Ti(CH3)Cl3 adsorbed on Al-terminated Al3Ti(110) precovered with 10.7 C per nm², 1.4 nm² cell by rev-vdW-DF2 (remark: the surface itself rearranges; the layer rearranges into a lower form than its reference; an adsorbed state may be short-lived; it may split as it lands; may include a further rebuilding of the surface) → shortest bond from adsorbate Ti to surface Al 2.76 Å, shortest bond from adsorbate C to surface Al 2.10 Å, shortest bond from adsorbate Cl to surface Al 2.30 Å, Ti-C bond length within the adsorbate 2.37 Å, longest C-H bond length within the adsorbate 1.11 Å, longest Ti-Cl bond length within the adsorbate 2.50 Å